Simulation summary

DFT-r2SCAN gives Li7ZnP (P3m1, No. 156) a formation energy of -0.35 eV/atom.
DFT-r2SCAN gives Ba2Cu2ThSe5 (C2/m, No. 12) a magnetic moment of 0.00 μB/atom.
r2SCAN+rVV10 predicts that KY3Te4 (01-15) (R-3m, No. 166) has a surface energy of 0.59 J/m2.
r2SCAN+rVV10 predicts that Li2ZnGeSe2S2 (Pmn2_1, No. 31) has a magnetic moment of 0.00 μB/atom.
DFT-r2SCAN predicts that Co2AlB2 (Cmmm, No. 65) has a largest atomic moment of 0.55 μB, a magnetisation of 0.00 T, a size of the spin polarisation at Fermi level of 0.00 % and a lead of parallel spins over the best other order of -7 meV per magnetic atom.
DFT-r2SCAN gives Ho3Sc2Ga3O12 (Ia-3d) a volume of 12.0 Å³/atom.
DFT-r2SCAN predicts that LuTi8O6 (P2/m, No. 10) has a shear modulus of 117 GPa and a Young's modulus of 288 GPa.
DFT-PBEsol predicts that Mo5ReSi2 (P4mm) has a bulk modulus of 270 GPa.
HSEsol gives Mg8Cd7Sn16GeP32 (P-4, No. 81) a theoretical band gap of 0.54 eV.
DFT-r2SCAN gives Ac2HfS5 (110) (Pnma, No. 62) a surface energy of 0.72 J/m2.
DFT-r2SCAN gives Ba24Zr3RuO31S (P4mm, No. 99) a volume of 20.9 Å³/atom.
DFT-r2SCAN predicts that Pt3Au2Hg2Cd4 (Cmmm, No. 65) has a formation energy of -0.21 eV/atom.
the study of adsorption in HSE06 (starting from r2SCAN's structures) predicts that V14Ge7C8 (0001) (P-6m2, No. 187) has an adsorption energy of CO by HSE06 of -0.19 eV.
DFT-r2SCAN gives ordered Cs2Li2CuGaSe2.5S1.5 (P1, No. 1) a magnetic moment of 0.00 μB/atom.
r2SCAN+rVV10 predicts that In3AsSe3 (Pmn2_1, No. 31) has a density of 5.34 g/cm³, an energy above competing phases of 18 meV/atom and a cohesive energy of 3.30 eV/atom.
r2SCAN+rVV10 gives CuMg2ScTe4 (I-4, No. 82) a magnetic moment of 0.00 μB/atom.
r2SCAN+rVV10 predicts that Rb11Al10Si10 (I4/m) has a density of 2.07 g/cm³, an energy above competing phases of 38 meV/atom, a cohesive energy of 3.14 eV/atom and a states at Fermi level of 0.19 per eV per atom.
DFT-HSE06 predicts that MgBeTe2 (I-42d, No. 122) has a theoretical least direct gap of 2.89 eV.
r2SCAN+U gives Ba4Cu3O6F2 (I4/mmm) a theoretical band gap of 1.10 eV.
DFT-r2SCAN gives cubic double perovskite Sr2AlSbO6 a volume of 11.7 Å³/atom.
r2SCAN+rVV10 predicts that the (111) surface of Er2RhSi3 (Fmmm) has a work function of 3.81 eV.
G0W0 from r2SCAN predicts that TlMgF3 (Fd-3m) has a theoretical band gap by G0W0 of 2.99 eV.
HSE06, as a correction to r2SCAN+rVV10 gives Cu2HgSiTe3S (11-2) (Cm, No. 8) an ionisation energy by HSE06 of 5.18 eV and an electron affinity by HSE06 at the most stable face of 4.28 eV.
DFT-r2SCAN predicts that the (120) surface of MnCo2B (Pnma) has a work function of 4.34 eV.
DD-r2SCANH with spin-orbit coupling predicts that TlSr2Nb3O10 (P4/mmm) has a theoretical band gap of 3.57 eV.
DFT-HSE06 gives CaGd2MgAlSi3O11N (F222, No. 22) a theoretical least direct gap of 3.28 eV and a theoretical band gap with spin-orbit coupling of 3.23 eV.
Boltzmann equation in PET-MAD, on a structure that the potential relaxed and DFT didn't gives TlAuS2 (P42_12, No. 90) (temperature: 300) a mean lattice thermal conductivity at 300 K by the Boltzmann equation in a learned potential of 2.26 W/(m K), a lattice thermal conductivity in its best direction at 300 K by the Boltzmann equation in a learned potential of 6.09 W/(m K), a lattice thermal conductivity in its worst direction at 300 K by the Boltzmann equation in a learned potential of 0.35 W/(m K), a ratio of the best direction's lattice thermal conductivity to the worst's at 300 K by the Boltzmann equation in a learned potential of 17.25, a mean lattice thermal conductivity with one isotope of each element at 300 K by the Boltzmann equation in a learned potential of 2.29 W/(m K) and a mean width of the phonons, as a share of their frequency, at 300 K by the Boltzmann equation in a learned potential of 5.09 %.
DFT-r2SCAN predicts that InZr2N3 (P2_1/m, No. 11) has a volume of 15.7 Å³/atom.
HSEsol predicts that YAgBr4 (Cmmm, No. 65) has a volume of 31.2 Å³/atom.
r2SCAN+U gives BaNiO2 (I-42d) a magnetic moment of 0.00 μB/atom.
DFT-HSE06 predicts that Ag4In4(TeO4)(SO4)7 (Cm, No. 8) has a formation energy of -1.28 eV/atom.
DFT-r2SCAN gives Fe9Zn (P4/mmm) a formation energy of 0.01 eV/atom.